crystal	space group	system	method	remark	volume per atom [Å³ per atom]
cubic FrCsPb2F6	Fm-3m, #225	(111) biaxial strain, ε = -2.4%	PET-MAD-S 1.6 (machine-learned potential)	-	22.3
rhombohedral Ag2TeBr6	R-3, #148	-	DFT (LDA)	-	27.1
tetragonal Ga3BN2P2	P-4m2, #115	-	DFT-r2SCAN	-	13.4
MgYScPt2	I-4m2	-	DFT-HSE06	-	20.8
monoclinic La2YLuPSbBi2	Pm, #6	-	DFT-HSE06	-	30.9
tetragonal Ti2Ag	I4/mmm, #139	+1% uniaxial deformation along [100]	EAM (force field)	-	18.0
orthorhombic MgMn2Au2Sn	Imm2, #44	-	r2SCAN+rVV10	not the ground state	18.7
trigonal Fe2CoIr6	P-31m, #162	(0001) biaxial strain, ε = +4.5%	DFT-HSE06	doubtful: the cell isn't fully relaxed	14.4
monoclinic HfTiSe4	P2/m, #10	(100) biaxial strain, ε = +2%	DFT (LDA)	-	22.1
hexagonal Li2Ba2PAs	P-6m2, #187	-	MACE-MPA-0 (machine-learned potential)	-	26.3
rhombohedral HfMoWC2	R3m, #160	-	N12	-	12.2
TaNb2Mn	Immm	-	DFT-r2SCAN	-	16.1
Cs2NbF4	I4/mmm	-	PET-MAD-S 1.6 (machine-learned potential)	-	20.2
trigonal HfTiN2	P-3m1, #164	-	DFT-PBEsol	-	10.4
rhombohedral MgZn6Se5Te2	R3m, #160	-	DFT-r2SCAN	-	24.9
rhombohedral Ge9C	R3m, #160	-1.6% uniaxial deformation along [0001]	DFT-PBEsol	-	20.5